Simulation summary

r²SCAN gives TiTaNi6 (P-6m2) a mean Bader charge (Ti) of 1.50 e, a mean Bader charge (Ta) of 1.35 e and a mean Bader charge (Ni) of -0.47 e. r²SCAN+rVV10 predicts that α-ADN (H4N4O4) has a computed least direct gap of 3.10 eV. r²SCAN+U gives MgMnGeO4 (Pnma) a bulk over shear modulus of 2.17, a longitudinal sound speed of 6.68 km/s, a transverse sound speed of 3.57 km/s, a mean sound speed of 3.99 km/s, a Debye temperature of 524 K and a minimum lattice thermal conductivity of 1.5 W/(m K). Experiment gives MgMnGeO4 (Pnma) a longitudinal speed of sound of 6.65 km/s (olivine structure, polycrystal, bulk density 4.35 g/cm3) and a transverse speed of sound of 3.62 km/s (olivine structure, polycrystal, bulk density 4.35 g/cm3). r²SCAN gives Au6Ba12Mg (Im-3) a computed band gap of 0.00 eV. r²SCAN+U gives CoCs2F6Tl (Immm) a mean Bader charge (Cs) of 0.92 e, a mean Bader charge (Tl) of 0.89 e, a mean Bader charge (Co) of 1.97 e and a mean Bader charge (F) of -0.78 e. r²SCAN predicts that Pr2CuO4 (Cmce) has a mean electron mass of 1.80 m_e. r²SCAN predicts that Ni9Y2Zr (R-3m) has a bulk modulus of 155 GPa. r²SCAN gives Al2Ni2Sc (P4/nmm) a nearest neighbours (Ni–Al) of 2.33 Å and a nearest neighbours (Sc–Ni) of 2.87 Å.